crystal; case; functional; remark; energy change of reaction from isolated reactants to adsorbed products [eV]
amorphous HfO2 with 6.7 OH/nm²; "reaction Hf(NMe2)4 → HfC8H24N4(H)* (in which the surface's O-H bond parts, with what it took from the surface in brackets; Hf(NMe2)4 = tetrakis(dimethylamido)hafnium) at a full inhibitor layer of isopropanol (bound by iPrOH + OH* → C3H7O* + H2O; 5.0 per nm²), simulation cell cross-section 1.19 nm²"; rev-vdW-DF2//r2SCAN+rVV10; "not checked against measurements; a product has no bond to the surface, and might desorb; one patch of a glass that a learned potential made"; 0.62